Calculated properties

Within r²SCAN+rVV10, a $\mathrm{V_{Te}}^{×}$ center in orthorhombic BiSr$_{4}$LiTe$_{3}$ in No. 62 (in the tellurium-rich limit) is found to have a defect formation energy of 4.64 eV. Within r2SCAN, a $\mathrm{V_{N}}^{×}$ center in hexagonal ordered Hf$_{0.75}$Zr$_{0.25}$N in No. 194 (in the nitrogen-rich limit) is found to have a defect formation energy of 3.53 eV. Within r2SCAN, a neutral Ti vacancy in Ti2Ni4Pd5Al in P4/mmm (Ti-rich) is found to have a defect formation energy of 3.82 eV. A neutral O vacancy in Mg3NiO4 in Pm-3m (O-rich) was studied in r²SCAN+U, where its defect formation energy equals 6.05 eV. A $\mathrm{V_{Ga}}^{×}$ center in tetragonal Ga$_{2}$Mo$_{2}$TaB$_{4}$ in No. 131 (in the gallium-rich limit) was studied in r2SCAN, where its defect formation energy equals 0.17 eV. A $\mathrm{V_{Ni}}^{×}$ center in tetragonal Al$_{4}$Pd$_{2}$Ni$_{13}$Ta in No. 83 (in the nickel-rich limit) was studied in r2SCAN, where its defect formation energy equals 1.56 eV. Within r2SCAN, a $\mathrm{V_{N}}^{×}$ center in tetragonal Be$_{2}$CaN$_{2}$ in No. 140 (in the nitrogen-rich limit) is found to have a defect formation energy of 5.32 eV. Within r2SCAN, a neutral Pd vacancy in Pd5Tl3 in Pbcm (Pd-rich) is found to have a defect formation energy of 0.00 eV. A $\mathrm{V_{Ni}}^{×}$ center in orthorhombic GaPd$_{4}$Ni$_{2}$Si$_{5}$ in No. 26 (in the nickel-rich limit) was studied in r2SCAN, where its defect formation energy equals 1.85 eV. A $\mathrm{V_{Ca}}^{×}$ center in trigonal Au$_{2}$CaNaAs$_{2}$ in No. 164 (in the calcium-rich limit) was studied in r2SCAN, where its defect formation energy equals 4.37 eV. Within r2SCAN, a $\mathrm{V_{O}}^{×}$ center in monoclinic RuAlLa$_{2}$O$_{6}$ in No. 14 (in the oxygen-rich limit) is found to have a defect formation energy of 4.84 eV. A $\mathrm{Vac_{O}}^{×}$ center in triclinic V$_{4}$Ag$_{11}$O$_{16}$ in No. 2 (in the oxygen-rich limit) was studied in r2SCAN, where its defect formation energy equals 2.70 eV. Within r2SCAN, a $\mathrm{V_{O}}^{×}$ center in triclinic Sc$_{9}$Tl$_{7}$O$_{24}$ in No. 2 (in the oxygen-rich limit) is found to have a defect formation energy of 2.01 eV. Within r2SCAN, a neutral O vacancy in spinel ZnGa2O4 in Fd-3m (O-rich) is found to have a defect formation energy of 5.36 eV. A neutral O vacancy in CoMn2Ti3(PO4)6 in R3 (O-rich) was studied in r²SCAN+U, where its defect formation energy equals 4.19 eV. Within r2SCAN, a $\mathrm{V_{N}}^{×}$ center in monoclinic Nb$_{3}$TiN$_{6}$ in No. 11 (in the nitrogen-rich limit) is found to have a defect formation energy of 0.28 eV. A neutral Mn vacancy in MnNi3Al4 in R-3m (Mn-rich) was studied in r2SCAN, where its defect formation energy equals -0.22 eV. Within r2SCAN, a $\mathrm{V_{Al}}^{×}$ center in hexagonal AlTaB$_{4}$ in No. 191 (in the aluminum-rich limit) is found to have a defect formation energy of -0.52 eV. Within r2SCAN, a $\mathrm{V_{O}}^{×}$ center in monoclinic Ta$_{4}$Zn$_{2}$AcBa$_{5}$O$_{18}$ in No. 10 (in the oxygen-rich limit) is found to have a defect formation energy of 5.72 eV. A $\mathrm{V_{O}}^{×}$ center in trigonal Bi$_{4}$Sr$_{3}$Sb$_{2}$O$_{18}$ in No. 150 (in the oxygen-rich limit) was studied in r²SCAN+rVV10, where its defect formation energy equals 2.19 eV. Within r2SCAN, a $\mathrm{V_{O}}^{×}$ center in monoclinic ordered Ga$_{0.5}$Al$_{0.5}$BO$_{3}$ in No. 13 (in the oxygen-rich limit) is found to have a defect formation energy of 6.26 eV. A $\mathrm{V_{O}}^{×}$ center in orthorhombic Ti$_{2}$MnO$_{6}$ in No. 65 (in the oxygen-rich limit) was studied in r2SCAN, where its defect formation energy equals 2.50 eV. Within r2SCAN, a $\mathrm{V_{Mg}}^{×}$ center in rhombohedral PtNi$_{3}$Mg$_{2}$ in No. 166 (in the magnesium-rich limit) is found to have a defect formation energy of 2.17 eV. A $\mathrm{V_{O}}^{×}$ center in cubic Pt$_{2}$Ag$_{2}$O$_{7}$ in No. 227 (in the oxygen-rich limit) was studied in r2SCAN, where its defect formation energy equals 0.96 eV. A neutral Hf vacancy in Ca3HfZn10 in Immm (Hf-rich) was studied in r2SCAN, where its defect formation energy equals 0.91 eV. Within HSEsol, a $\mathrm{V_{O}}^{×}$ center in cubic HfAlLaBaO$_{6}$ in No. 216 (in the oxygen-rich limit) is found to have a defect formation energy of 6.48 eV. A $\mathrm{V_{Si}}^{×}$ center in trigonal silicon carbide in No. 156 (in the silicon-rich limit) was studied in r2SCAN, where its defect formation energy equals 4.96 eV. Within r²SCAN+rVV10, a $\mathrm{V_{Y}}^{×}$ center in rhombohedral Y$_{2}$CaTe$_{4}$ in No. 166 (in the yttrium-rich limit) is found to have a defect formation energy of 6.49 eV. Within r2SCAN, a $\mathrm{V_{Lu}}^{×}$ center in cubic lutetium oxyhydride in No. 216 (in the lutetium-rich limit) is found to have a defect formation energy of 8.30 eV. Within r2SCAN, a $\mathrm{V_{N}}^{×}$ center in monoclinic CaSi$_{7}$N$_{10}$ in No. 7 (in the nitrogen-rich limit) is found to have a defect formation energy of 4.75 eV. Within r²SCAN+U, a neutral O vacancy in NiTeO3 in Pbca (O-rich) is found to have a defect formation energy of 3.11 eV. A $\mathrm{V_{Al}}^{×}$ center in orthorhombic AlLu$_{3}$C$_{3}$ in No. 62 (in the aluminum-rich limit) was studied in r2SCAN, where its defect formation energy equals 3.96 eV.